Calculated properties

single I_Si substitution 2.7 Å below the Si-terminated (10-11) surface of hexagonal MoSi₂ by r²SCAN+rVV10 on rescaled rev-vdW-DF2 geometries (remark: the same calculation in rev-vdW-DF2 missed its lab check on pure metals; metastable, as a structure with a displaced host atom lies over 1 eV lower) => substitutional formation energy E_f (μ_I from gaseous HI minus 1/2 H₂, μ_Si from bulk solid Si) 4.17 eV, ΔE_seg (this site minus the equivalent site at 4.5 Å depth) -0.59 eV